DFT (r2SCAN) run on La2Pd2Pb [P4/mbm, no. 127] finished: ε_2^inter(3 eV) = 14, ε_2^inter(5 eV) = 7.3
hybrid DFT (HSE06) run on H2ICl2 [C2/c, no. 15] finished: calculated E_gap = 0.00 eV